DFT results

1. SrCaMgAsSb (space group Cmc21): vdW-DF3-opt2 harmonic mean of the directional hole effective masses 0.335 mₑ
2. CuIn4AlTe8 (space group P-42m): r2SCAN+D3(BJ)-ATM harmonic mean of the directional hole effective masses 0.307 mₑ